With rev-vdW-DF2, we obtain for Ru(cymene)(chd) adsorbed on Ru(0001) precovered with 7.5 O per nm² (1.59 nm² cell, chd: 1,3-cyclohexadiene, cymene: p-cymene) (remark: includes a transfer of charge that depends on the cell, and is probably overstated) a longest Ru-C bond length in the adsorbate of 2.26 Å and a largest C-C bond length inside the adsorbate of 1.54 Å.